formula & space group & system & theory & remark & result \\
\hline
O vacancy with added H near the interface of orthorhombic Hf0.5Zr0.5O2(100) on amorphous SiO2 & - & d = 0.7 Å from interface 1, in the o-Hf$_{0.5}$Zr$_{0.5}$O$_2$ region & r²SCAN & one site in one model; a metastable level in HSE06; the passivant doesn't stay bonded at the defect; includes a wider rearrangement of the stack; its depth differs with its charge; the same calculation in HSE06 missed its lab check & transition level above valence band of orthorhombic Hf0.5Zr0.5O2 (+3/+2) 4.23 eV \\
P42/nmc-phase HfO$_2$ whose cation sites are 18.8% Yb and whose O sites are 4.69% vacant, the vacancies compensating the dopant & - & 0 GPa, Hf$_{26}$Yb$_6$O$_{61}$ quasirandom supercell, single configuration & r²SCAN & not checked against measurements; the tetragonal cell is distorted, and is tetragonal only on average; nearer to cubic than to tetragonal & shortest edge of the pseudocubic cell 5.116 Å; middle edge of the pseudocubic cell 5.117 Å; longest edge of the pseudocubic cell 5.121 Å \\
4H-SiC & P6$_3$mc, #186 & Ti on the Si site (TiSi), 4H polytype, charge 0, on the Si site with 4 C at 1.88 to 1.89 Å, atom: C with 3 Si at 1.86 to 1.87 Å and 1 Ti at 2.00 Å, 2.0 Å from the defect & PBEsol ΔSCF on r2SCAN geometries & such values missed their lab check & core-level C 1s binding-energy shift (relative to the same site in the perfect crystal) -0.45 eV; core-level C 1s binding-energy shift (relative to the mean over C's sites in the perfect crystal) -0.48 eV \\
NiSi (nickel silicide) & Pnma, #62 & B bound to the Si vacancy & RPBE on rescaled r2SCAN geometries & not checked against measurements & log10 of the vacancies per host atom needed to trap half of the B (100 °C) -30.1; log10 of the vacancies per host atom needed to trap half of the B (400 °C) -17.0; log10 of the vacancies per host atom needed to trap half of the B (800 °C) -10.9 \\
layer of B adatoms on the (111) surface of Cu & - & surface cell area 0.9 nm² & rev-vdW-DF2 & lies above a mixture of thinner and denser layers in rev-vdW-DF2 & mean formation energy per adsorbate (4.4 per nm², against BH3(g) and H2(g)) -0.23 eV; mean formation energy per adsorbate (6.7 per nm², against BH3(g) and H2(g)) -0.53 eV; mean formation energy per adsorbate (8.9 per nm², against BH3(g) and H2(g)) -0.58 eV; mean formation energy per adsorbate (11.1 per nm², against BH3(g) and H2(g)) -0.66 eV; mean formation energy per adsorbate (13.3 per nm², against BH3(g) and H2(g)) -0.76 eV; mean formation energy per adsorbate (15.5 per nm², against BH3(g) and H2(g)) -0.73 eV \\
a-In–Ga–Zn–O with cation ratio In:Ga:Zn = 4:2:3 & - & O atom (bonded to 3 In and 1 Zn at 2.00 to 2.23 Å), quenched structure 5, no defects & r²SCAN & such values missed their lab check; a learned potential made the glass; the sign means little, as η is near 1 & quadrupole coupling C_Q of ¹⁷O -2.40 MHz; field-gradient asymmetry η 0.97 \\
α-cristobalite SiO$_2$(101) at a single-silanol coverage of 4.9 groups/nm² & - & etch step (*O)3SiF + SF4(g) → (*O)2SiF2 + *OSF3 (SF4 breaking the Si-O back bond), 1.63 nm² surface cell & rev-vdW-DF2//r2SCAN+rVV10 & not checked against measurements & adsorption energy before reaction (negative if bound) -0.52 eV; reaction energy (from the separated reactants to the product) 0.65 eV \\
zinc-blende ZnSe & F-43m & interstitial Na & DD-RSH-CAM + a hydrogenic model with r2SCAN's band mass & a lower state may be missing; this method missed its lab check & transition level above valence band (+1/0) 3.06 eV; transition level below conduction band (+1/0) 0.02 eV \\
interstitial oxygen in amorphous InGaZnO$_4$ & - & site whose relaxed geometry at charge 0 is a peroxide anion, cation neighbors In at 2.16 and 2.40 Å for one O, Ga at 1.86 Å and In at 2.24 Å for its partner & HSE06 (relaxed in HSE06) & a learned potential made the glass; not checked against measurements, and a related check on crystals missed; one site in one model & transition level below conduction band (0/-1) 1.04 eV; transition level below conduction band (-1/-2) 1.57 eV; transition level above valence band (0/-2) 1.09 eV; transition level above valence band (0/-1) 1.36 eV; transition level above valence band (-1/-2) 0.82 eV \\
wurtzite GaN with Sc on 25% of the cation sites, with the dopants confined to every second basal plane & - & stress-free, Ga36Sc12N48 cell & r2SCAN+rVV10 & - & volume per cation site 24.06 Å³; c/a ratio 1.599; mean internal parameter u 0.3818 \\
gas-phase reaction InCl2(OH) → InCl(OH) + Cl & - & - & a collision-limit estimate on PBE0-D3(BJ) & not checked against measurements & log10 of an upper bound on the high-pressure rate constant in s⁻¹ (200 °C) -22.5; log10 of an upper bound on the high-pressure rate constant in s⁻¹ (300 °C) -15.7; log10 of an upper bound on the high-pressure rate constant in s⁻¹ (400 °C) -10.9 \\
the reaction CH3CHCH2* → CH3CHCH* + H* on Si-terminated PtSi(011) (axes b < a < c) & - & - & rev-vdW-DF2 & not checked against measurements & reaction energy (each species adsorbed separately) 0.25 eV \\
Al & Fm$\bar{3}$m, #225 & under uniaxial tension along [210], all other stress components relaxed & r²SCAN & - & true tensile stress (at 15% tensile strain) 6.93 GPa; true tensile stress (at 17.5% tensile strain) 6.44 GPa \\
GaAs (gallium arsenide) & F$\bar{4}$3m, #216 & Mn substituting for Ga at the As core of a 90° Shockley partial, Burgers vector 1/6⟨112⟩, line along ⟨110⟩, glide plane (111), core structure: glide set, with the double-period reconstruction, one defect per 16.0 Å of line & HSE06 on r2SCAN geometries & the same calculation in r2SCAN missed its lab check in Si; includes the potential of a charged line, which depends on the cell & binding energy to the dislocation (positive if they attract, charge -1) 0.78 eV \\
Pca2_1 Hf$_{0.5}$Zr$_{0.5}$O$_2$ (111) slab in vacuum (3 cation layers) & - & bare faces, alternately stacked Hf and Zr planes, polar direction parallel to c & r2SCAN on r2SCAN+rVV10 geometries & not checked against measurements & energy of the crystal that it was cut from relative to the bulk monoclinic (P21/c) phase 54.6 meV per cation; vacuum level at the polarization's positive face minus that at its negative face -0.88 eV \\
O at the coincidence boundary between Mo (110) and 3C-SiC (111) terminated by Si & - & areal solute density 1/0.84 nm⁻², commensurate 6:5 surface cells, θ = 19.5°, ε(SiC) = 2.3%, 0.2% & r²SCAN & not checked against measurements; an idealized interface, with no sites tried inside the SiC & segregation energy from an interstitial site in bulk Mo (negative if bound) (most stable site) -2.41 eV \\
Pca2_1 HfO$_2$ (100) slab in vacuum (6 cation layers) & - & polar axis ∥ c, double-sided H$_2$O adsorption at 3 per 25 Å² per face & r2SCAN+rVV10 & not checked against measurements; some molecules are loosely bound and turn easily; sensitive to the arrangement of H & mean cation Bader charge in cation layer 1 (counted from the face with the higher vacuum level) 2.68 e; mean cation Bader charge in cation layer 2 (counted from the face with the higher vacuum level) 2.66 e; mean cation Bader charge in cation layer 3 (counted from the face with the higher vacuum level) 2.66 e; mean cation Bader charge in cation layer 4 (counted from the face with the higher vacuum level) 2.66 e; mean cation Bader charge in cation layer 5 (counted from the face with the higher vacuum level) 2.66 e; mean cation Bader charge in cation layer 6 (counted from the face with the higher vacuum level) 2.68 e \\
gaseous C6H5I⁺ & - & doublet, cation of: iodobenzene & ωB97X-D3(BJ) & - & zero-point energy 2.464 eV \\
Mo2N & I41/amd & Ag migration by the vacancy mechanism, on Mo's site, paired with a vacancy of Mo, rich limits set by the pure elements or spontaneous vacancies, ignoring other compounds & r²SCAN & this method missed its lab check; the host's order may not be its lowest; the perfect host can distort, which makes this less sure; may not be converged with the cell's size; diffusion in real samples may be far faster & activation energy of diffusion with equilibrium vacancies (Mo-rich) 3.16 eV; activation energy of diffusion with equilibrium vacancies (N-rich) 3.14 eV \\
3C-SiC (F-43m) with Sb on 6.25% of the Si sites (3.0×10²¹ cm⁻³) & - & periodic array of neutral dopants, at the undoped r2SCAN lattice, no spin-orbit coupling & r²SCAN & not checked against measurements & shift of the valence band edge on doping (aligned at the host's cores) -0.122 eV; spectral weight kept by the valence band edge 97 %; share of the valence band edge on Sb 3.1 %; shift of the conduction band edge on doping (aligned at the host's cores) -0.153 eV; spectral weight kept by the conduction band edge 98 %; share of the conduction band edge on Sb 14 % \\
F-43m GaAs containing 3.4×10²⁰ cm⁻³ of Si_As defects (1.56% of As sites) & - & non-SOC calculation, ordered array of neutral impurities, host at its undoped r2SCAN lattice constants & TASK on r2SCAN geometries & the same calculation in HSE06 missed its lab check & theoretical change in the band gap (undoped host with as many holes in jellium) 0.004 eV; rise of the absorption edge (undoped host with as many holes in jellium) 0.288 eV; optical effective mass (undoped host with as many holes in jellium) 0.385 m_e; unscreened plasma energy (undoped host with as many holes in jellium) 1.11 eV \\
Li-Ca-Sn compound LiCaSn & P$\bar{6}$m2, #187 & relaxed using the r2SCAN functional & r2SCAN + spin-orbit coupling + Boltzmann transport with a constant mean free path & the same calculation in r2SCAN missed its lab check & ordinary weak-field Hall coefficient at 295 K (negative if electron-like) (field along a) 15.5 ×10⁻¹⁰ m³/C; ordinary weak-field Hall coefficient at 295 K (negative if electron-like) (field along c) 15.1 ×10⁻¹⁰ m³/C; ordinary weak-field Hall coefficient at 295 K (negative if electron-like) (averaged over directions) 15.4 ×10⁻¹⁰ m³/C \\
[Ru(C$_2$H$_3$O$_2$)$_2$(H$_2$O)$_4$]+ in aqueous media & - & octahedral, doublet, ligand bound by 2 carboxyl O; ligand, in any protonation state: acetate & B3LYP-D4/C-PCM with no outer waters & - & O-H bond length of the most positive H 0.973 Å; zero-point energy 537.8 kJ/mol; coordination number of Ru 6 \\
a-Al$_2$O$_3$ with a surface OH coverage of 7.2 per nm² & - & Mo(CO)6 adsorbed on a full inhibitor layer of HCOOH (bound by HCOOH + OH* → CHO2* + H2O; 4.5 per nm²), supercell area 1.11 nm², p$_{gas}$ = 10 Pa & transition-state theory on rev-vdW-DF2//r2SCAN+rVV10 & not checked against measurements; one patch of a glass that a learned potential made; the slab has a lower form; with estimated vibrations & log10 of the equilibrium fractional coverage by the intact molecule, ignoring reactions (250 °C) -9.3 \\